Simulation summary

* trigonal Co8Ni3Rh5 [P3m1], substitutional Pt impurity at the Co site (site 1 of 8), 4.17% Pt-doped: DFT-r2SCAN density of states within about 0.4 eV of the Fermi level 0.935 states/eV per atom, spin polarisation near the Fermi level -43.18 %, net spin moment of the cell 56.23 μB, largest spin moment on one atom 2.024 μB
* tetragonal As2BaIrNi [I-4m2], neutral native Ni interstitial, 25-site supercell: DFT-HSE06 density of states within about 0.4 eV of the Fermi level 0.358 states/eV per atom
* hexagonal PPb3Zr5 [P63/mcm], neutral missing P atom, 36-site supercell: DFT-r2SCAN density of states within about 0.4 eV of the Fermi level 0.559 states/eV per atom
* FeO6Pd2, substitutional Pt impurity at the Pd site in a sheet, 1/8 substitution: r2SCAN+rVV10 (remark: doubtful: the cells may be in different spin or electronic states, so their differences needn't come from the stated change) density of states within about 0.4 eV of the Fermi level 0.259 states/eV per atom, spin polarisation near the Fermi level 17.67 %, net spin moment of the cell 14.65 μB, largest spin moment on one atom 3.444 μB
* MgZr4InC2 [P-6m2], neutral In vacancy, 32-atom cell: r2SCAN+SOC density of states within about 0.4 eV of the Fermi level 0.558 states/eV per atom
* orthorhombic IrMoRhW [Pmmm]: DFT-PBEsol density of states within about 0.4 eV of the Fermi level 0.567 states/eV per atom
* trigonal Co2Fe3Ni3 [P3m1]: HISS (remark: doubtful: the cell isn't fully relaxed) density of states within about 0.4 eV of the Fermi level 0.424 states/eV per atom, spin polarisation near the Fermi level -46.72 %, largest spin moment on one atom 3.440 μB
* CoNiGe4 [Fmmm], neutral Ge interstitial, 24-atom cell: r2SCAN+rVV10 density of states within about 0.4 eV of the Fermi level 0.392 states/eV per atom
* monoclinic Ag5Cu6NiSn4 [Pm], neutral missing Ag atom (site 4 of 5), 32-site supercell: DFT-HSE06 density of states within about 0.4 eV of the Fermi level 0.260 states/eV per atom
* rhombohedral Bi2IrLiO6 [R3], substitutional Pb impurity at the Bi site (site 1 of 2), 1/8 substitution: DFT-PBEsol density of states within about 0.4 eV of the Fermi level 0.452 states/eV per atom
* cubic CoCuNiSi [F-43m], neutral Ni on the Cu site, 32-site supercell: DFT-PBEsol density of states within about 0.4 eV of the Fermi level 0.670 states/eV per atom, largest spin moment on one atom 0.000 μB
* tetragonal As4Cu3MgSr2 [P-4m2], substitutional Ge impurity at the As site (site 2 of 3), 1/16 substitution: DFT-r2SCAN density of states within about 0.4 eV of the Fermi level 0.172 states/eV per atom